GGA-PBEsol run on IrNiCu2 [P4mm], (110) surface, 5.5 Å film finished: electron work function = 5.06 eV
GGA-PBEsol run on NbTi2SiC4 [P3m1, no. 156] (remark: without LO-TO splitting) finished: highest phonon wavenumber at q = 0 (without LO–TO splitting) = 698 cm-1
HSE run on ZrNb5Mo10 [Imma, no. 74], intermediate defect pair finished: density of states N(E) averaged over approximately EF ± 0.4 eV = 0.532 states/eV per atom
HSE run on Be2Zn3SSe4 [I-4m2, no. 119], neutral Be self-interstitial (Be_i), 50-site supercell, all Δμ = 0 relative to the elemental phases finished: energy of formation = 3.40 eV
HSE run on Ti5B6 [Cmmm, no. 65], Mo-for-Ti substitution (MoTi) (site 3 of 3), 1-in-20 replacement (remark: doubtful: the average over energy may be far from the value at the Fermi level itself, and can even change the other way) finished: density of states N(E) averaged over approximately EF ± 0.4 eV = 0.288 states/eV per atom
HSE run on Y5Ni2As [Fmmm], neutral As interstitial, 32-atom cell finished: density of states N(E) averaged over approximately EF ± 0.4 eV = 0.627 states/eV per atom
HSE run on Hf2WGa3 [R-3m, no. 166] finished: K0 = 158 GPa
HSEsol run on InGeTe3 [R-3, no. 148], 2D slab, 1-layer slab finished: calculated lowest direct band-gap energy E_dir = 1.587 eV
HSE run on cubic perovskite BaNbO3, N-for-O substitution (NO), 1-in-24 replacement finished: density of states N(E) averaged over approximately EF ± 0.4 eV = 0.223 states/eV per atom
HSEsol run on Ca3YHf2As6 [C2/m, no. 12], (010)-oriented surface, 17.8 Å thick film (remark: doubtful: it includes the strain energy of another functional's geometry) finished: E_surf = 1.23 J/m²
r²SCAN run on MgNi2Si2 [I4/mmm, no. 139] finished: density of states N(E) averaged over approximately EF ± 0.4 eV = 0.462 states/eV per atom
HSE run on Ir3Si2 [P-3m1, no. 164], Cu-for-Ir substitution (CuIr) (11-fold site), 1-in-18 replacement finished: density of states N(E) averaged over approximately EF ± 0.4 eV = 0.178 states/eV per atom
HSE run on chalcopyrite LiAlTe2, Zn-for-Al substitution (ZnAl), 1-in-10 replacement (remark: doubtful: it includes the strain energy of another functional's geometry) finished: ΔE_sub = 1.63 eV
r²SCAN run on CuAsO4 [C2/c], neutral O vacancy (site 1 of 2), 36-atom cell, from the pure elements finished: energy of formation = 2.06 eV
SCAN+rVV10 run on HfWPd2Si2 [Pmn2_1, no. 31] finished: E_form = -0.62 eV per atom
r²SCAN run on ordered ZnS0.25Se0.25Te0.5 [R3m, no. 160], Sb-for-Zn substitution (SbZn) (next to 3 S and 1 Te), 1-in-16 replacement finished: M_tot per cell = 1 μB, largest atomic spin magnetic moment = 0.335 μB